DFT results

Crystal  Case  Theory  Remark  Al 2p3/2 core-electron binding energy (CEBE) from the adsorbate-free substrate's vacuum level on a scale anchored to one measured line [eV]
a-Al$_{2}$O$_{3}$ (7.2 F/nm²)  surface Al atom (bonded to 4 O, and to Cl of the adsorbate; 3.1 Å below the adsorbate-free surface's top heavy atom) beside reacted HfCl4 (split into Cl3Hf (on F and O) and Cl (on Al)), surface coverage 0.90 nm⁻²  HSE06 ΔSCF on r²SCAN+rVV10 geometries  its lab check passed, but had no case like this; one small patch, and a learned potential made the glass; the surface is metastable, as it has a lower form; its calibration, in a metal, may not carry over; other products may be lower  80.86